r2SCAN on HSE06 geometries predicts that Rh incorporated on the Hf sublattice in m-HfO₂ (charge +2, spin 3/2, about C1 symmetry, nucleus: Rh with 6 O at 1.85 to 2.13 Å, part of the defect and with the most spin) (remark: a lower, rearranged state exists) has a net spin on the atom (in its Voronoi cell) of 1.106 electrons.